{"compound": "Ca2MgPd3Ga4", "space_group": "P-4m2", "method": "r²SCAN", "wavelength (dip in reflectance) [nm]": 390, "reflectance (dip in reflectance) [%]": 33}
{"compound": "Bi8 Pt3 Sr4", "space_group": "P-4m2, #115", "method": "r2SCAN+rVV10", "mean Bader basin volume (Sr) [Å³]": 19.6, "mean Bader basin volume (Pt) [Å³]": 25.5, "mean Bader basin volume (Bi) [Å³]": 36.5}